Calculated properties

oxygen interstitial in a-Ga₂O₃ (at the position where it settles into a peroxide moiety at charge 0, one O bridging Ga atoms at 1.93 and 1.96 Å, the other bridging Ga atoms at 2.03 and 2.12 Å) was studied in r²SCAN (remark: a learned potential made the glass; not checked against measurements, and a related check on crystals missed; one site in one model), where its (0/2-) defect level above the top of the valence band equals 0.72 eV.
The reaction O-H* + HfCl4 → O-HfCl3* + HCl at a full inhibitor layer of 2,2,6,6-tetramethyl-3,5-heptanedione (enol) (bound by Hthd + OH* → C11H19O2* + H2O; 1.4 per nm²), less one molecule per cell, on amorphous SiO₂ with 4.1 OH/nm² (in-plane cell area 1.45 nm²) was studied in ωB97M-V//r²SCAN+rVV10 (remark: not checked against measurements; one patch of a glass that a learned potential made; the slab has a lower form), where its transition-state energy relative to the separated reactants equals -0.98 eV, its reaction barrier from the adsorbed state equals 0.59 eV, its increase in TS energy caused by the inhibitor, relative to the uninhibited surface, each at its best site equals -0.26 eV, its reaction energy from the separated reactants to the adsorbed products equals -1.12 eV and its reaction energy to the fully separated products, referenced to the separated reactants equals -0.77 eV.
V_Ga in zinc-blende gallium monophosphide (charge 0, spin 3/2, about Td symmetry, nucleus: P with 3 Ga at 2.36 Å, with the most spin, mean of 4 alike) was studied in HSE (remark: the isotropic part lacks core polarization), where its A_iso(³¹P) equals 160 MHz and its ³¹P dipolar HFC A_dip (A∥ = A_iso + 2A_dip) equals 58.8 MHz.
Within r²SCAN+rVV10, 4-atom Ta nucleus on a Ru(0001) substrate (no reaction with the surface) (remark: this method missed its lab check) is found to have an energy of the heaped or upright form less the flat-lying form of 2.02 eV.
Within HSE06 (relaxed in HSE06), substitutional F on the O site in amorphous In-Ga-O (In:Ga = 1:5) (site: O, original bonds: O–Ga 1.82 Å, O–Ga 1.85 Å, O–In 2.13 Å) (remark: a learned potential made the glass; not checked against measurements; one site in one model; includes a lasting rearrangement of the glass) is found to have a (+/-) defect level below the bottom of the conduction band of -0.39 eV.
Within r²SCAN+rVV10//rev-vdW-DF2, the reaction Ta((CH3)3CN)(N(CH3)2)(NH)* → Ta((CH3)3CN)(N(CH3)2)* + NH* on N-terminated ε-TaN(10-11) (remark: this method puts whole depositions too far uphill) is found to have a surface reaction energy ΔE, each adsorbate in its own cell of 0.16 eV.
polar orthorhombic (Pca21) HfO2 with La on 6.25% of the cation sites and compensating vacancies on 1.56% of the O sites ((001) film at -3% biaxial strain, one quasi-random Hf30La2O63 cell) was studied in r²SCAN (remark: not checked against measurements), where its ⟨ε^S⟩, static relative permittivity equals 21.0, its out-of-plane static relative permittivity of the film, strain-clamped equals 23.5, its direction-averaged optical permittivity equals 4.72, its static dielectric constant along the long a axis at fixed strain equals 18.5, its ε_22(0), electronic plus ionic, at fixed strain equals 20.9 and its ε_c at fixed strain (static, polar axis) equals 23.5.
Within LAK on r²SCAN geometries, a Ga atom (bonded to 4 O; 1.74 Å from the defect) at an O vacancy (charge +2; the missing O was bonded to 1 In and 2 Ga; nearest metals Ga at 1.7 Å, Ga at 1.9 Å, In at 2.2 Å, In at 3.2 Å and Ga at 3.5 Å) in amorphous InGaO_x (In/Ga = 1/2) (remark: such values missed their lab check; a learned potential made the glass) is found to have a C_Q(⁷¹Ga) of -20.5 MHz.
Within PBEsol ΔSCF on r²SCAN+rVV10 geometries, a C atom (in CO; bonded to O, and to Ir of the surface; one of 2 alike) of reacted Mo(CO)6 (split into C4MoO4 (on Ir) and 2 × CO (on Ir)) on clean Ir(111) (coverage = 0.98/nm2) (remark: its lab check passed, but had no case like this; other products may be lower) is found to have a C 1s binding energy (referenced to the Fermi level, calibrated to one measured line) of 286.13 eV.
the reaction C6H6* → CHCHCHCHCHCH* on W(110) was studied in harmonic transition-state theory on r²SCAN+rVV10//rev-vdW-DF2 (remark: the same calculation in rev-vdW-DF2 missed its lab check on barriers), where its log10 of the forward rate constant in s⁻¹ at 200 °C equals 2.8, its log10 of the forward rate constant in s⁻¹ at 300 °C equals 4.6, its log10 of the forward rate constant in s⁻¹ at 400 °C equals 5.8, its log10 of the reverse rate constant in s⁻¹ at 300 °C equals -1.8 and its log10 of the reactive sticking coefficient at 300 °C equals 0.0.
Within transition-state theory on optB88-vdW//r²SCAN+rVV10, the reaction [C4H9S]* + AlMe2(OiPr) → Me* + [C4H9S]AlMe(OiPr) (AlMe2(OiPr) = isopropoxodimethylaluminium) at a full inhibitor layer of butanethiol (bound by BuSH → C4H9S* + ½ H2; 6.1 per nm²), less one molecule per cell, on bare Cu(111) (1.48 nm² cell, gas at 10 Pa) (remark: not checked against measurements; an unconfirmed saddle; with estimated vibrations) is found to have an Arrhenius parameter E_a for the rate constant from the adsorbed state at 250 °C of 1.03 eV, a log10[k(250 °C)/s⁻¹] for the adsorbed precursor state reacting of 3.1, a lg(k_rev/s⁻¹), T = 250 °C of 11.1 and a lg of the reactive collision probability at the surface at 250 °C of -9.2.
Within GGA-PBEsol, wz-GaN:Mg,Nb with 33.3% Mg and 16.7% Nb as percentages of all cation sites (zero stress, one Ga₂₄Mg₁₆Nb₈N₄₈ SQS supercell, coherent switching path through the planar layered-hexagonal structure) (remark: not checked against measurements) is found to have an energy barrier for polarization reversal of 102.5 meV per formula unit, a relative energy of the reversed state (initial state = 0, dopants not redistributed) of -7.1 meV per formula unit and a spontaneous polarisation along c, taken as half the switched charge of 117.5 μC/cm2.
Within r²SCAN, an O atom (bonded to 4 In; 2.90 Å from the defect) at an O vacancy (charge +2; the missing O was bonded to 4 In; nearest metals In at 1.9 Å, In at 2.3 Å, In at 2.6 Å, In at 2.8 Å and In at 3.0 Å) in amorphous In2O3 (remark: not checked against measurements; a learned potential made the glass; without the cell's charged background, about 0.2 eV higher per unit of positive charge; with the core hole its sign may differ) is found to have an O 1s BE shift (initial state only) vs. mean O BE of the defect-free film of 0.88 eV and a change in the atom's initial-state O 1s binding energy on introducing the defect of 0.28 eV.
Within LAK + defect scattering theory, substitutional Bi in Al (Fm-3m) is found to have a residual resistivity increase per at.% of defects, dilute limit of 1.57 μΩ cm per at.%.
Within scalar-relativistic CCSD(T), a free pair of neutral tellurium and tungsten atoms (lowest electronic state found, head-on collision, vs. center-of-mass energy) (remark: not checked against measurements; lacks spin-orbit coupling, which matters here; less sure, as one determinant describes the pair poorly) is found to have a r_min(E = 1 eV) of 1.959 Å and a r_min(E = 3 eV) of 1.892 Å.
polar o-ZrO₂ with 6.25% of the cations replaced by Y and 1.56% of the O sites left vacant as compensation (film orientation (001), biaxial strain 0%, one Zr₃₀Y₂O₆₃ SQS, switching path: uniform, via Pbcm, oxygen through the cation planes) was studied in r²SCAN+rVV10 (remark: not checked against measurements), where its energy barrier for polarization reversal equals 135.7 meV per formula unit, its relative energy of the reversed state (initial state = 0, dopants not redistributed) equals 2.5 meV per formula unit and its spontaneous polarisation along c, taken as half the switched charge equals 66.6 μC/cm2.